Calculated properties

[r²SCAN] Zr4In2N (space group I41/amd, #141): compression modulus = 123 GPa
[r2SCAN+rVV10] La3GaTe2 (space group Fddd, #70): G-modulus = 28 GPa, Young's modulus of elasticity = 72 GPa
[r²SCAN] ZrMn6GaGe5 (space group P-6m2, #187): net spin moment = 0.00 μB per atom
[r²SCAN] zincite (ZnO): crystallographic density D_x = 5.72 g cm⁻³, decomposition energy (negative if stable) = -971 meV per atom, cohesive energy per atom = 3.79 eV atom⁻¹ [experiment: density 5.66 g/cm³ (300 K), cohesive energy 728.18 kJ/mol (standard enthalpy of atomisation at 298 K)]
[r2SCAN+rVV10] LiPt2Te3 (space group P-3m1, #164): E_form = -0.54 eV atom⁻¹
[r2SCAN+rVV10] Ge5TeSe4 (space group R3m): crystallographic density D_x = 5.64 g cm⁻³, decomposition energy (negative if stable) = 57 meV per atom, cohesive energy per atom = 3.51 eV atom⁻¹
[r²SCAN] Ti2Cr2C3 (space group R-3m, #166): G-modulus = 85 GPa, Young's modulus of elasticity = 217 GPa
[vdW-DF3-opt2] TaTe5 (space group Cmcm, #63), (041) facet: surface formation energy = 0.21 J/m²